Computed values

MgCd₃Te₄ (R3m) by LDA => computed Eg 0.92 eV
Cu₂Hg₂Sc₂TeS₅ (P1) by HSE06 => V/N 24.1 Å³/atom
CGe2Pb3Si2 (Cm) by TPSS (remark: doubtful: it includes the strain energy of another functional's geometry) => ΔE_mix vs. I4̄2m CGe₂Si₅ and I4̄2m CGe₂Pb₅ 136.4 meV atom⁻¹
LaIr (P6₃/mmc) by HSE06 => N(E) within ~0.2 eV of EF 0.307 states/eV per atom, Fermi-surface average of vF 5.267 10⁵ m/s
MgPt₃Se₈ (R3̄m) by BEEF-vdW => V/N 23.5 Å³/atom
NaAlO₂ (I4̄2d) by PBEsol => V/N 12.2 Å³/atom
Y₂AsTe (R3̄m), lattice fixed to that of Sc₂AsTe by PET-MAD-S 1.6 (machine-learned potential) (remark: without LO-TO splitting) => highest phonon wavenumber at q = 0 (without LO–TO splitting) 259 cm⁻¹
Ta₂GaB (R3m) by PET-OMAD-S (machine-learned potential) => ΔHf -0.47 eV/atom
Au₄Al₃ (I4/mmm) by LDA (remark: doubtful: it includes the strain energy of another functional's geometry) => ΔHf -0.41 eV/atom
Ga₂TaAsO₈ (Cmmm), (010) in-plane biaxial strain of -1.2% by PBEsol => V/N 10.1 Å³/atom
Cs₂K₂BeAs₂ (R3̄m) by TM => mh* (harmonic average over directions) 1.594 m_0
CdZn3TeSe3 (Pm) by HSE06 => ΔHf -0.77 eV/atom
Y₂O₂BrI (P4mm) by DD-r2SCANH => computed Eg 5.43 eV
Ta₂MoSe₄Te₂ (P3m1), uniaxial strain ε = -2.4% along [112̄0] by rVV10 => N(E) within ~0.2 eV of EF 0.679 states/eV per atom, strain-induced change in total energy 5.227 meV atom⁻¹, applied uniaxial stress (σ > 0 for tension) -2.903 GPa
V₂NbNi (P4/mmm) by MACE-MPA-0 (machine-learned potential) => single-crystal elastic constant C44 31.07 GPa, ν (Hill average) 0.404, aggregate compressional wave velocity VP 5.436 km s⁻¹, vt (polycrystal) 2.180 km s⁻¹, Debye temperature from elastic constants 303.0 K
TlIn₃P₂Bi₂ (C2) by MACE-MPA-0 (machine-learned potential) => Voigt–Reuss–Hill shear modulus 13.96 GPa, Young's modulus (Voigt–Reuss–Hill average) 37.60 GPa, highest phonon frequency at q = 0 for the cell used in the calculation 281.1 cm⁻¹, ΔE_mix vs. I4̄2d In₂PBi and I4̄2d Tl₂PBi -8.182 meV atom⁻¹, ν (Hill average) 0.347, aggregate compressional wave velocity VP 3.026 km s⁻¹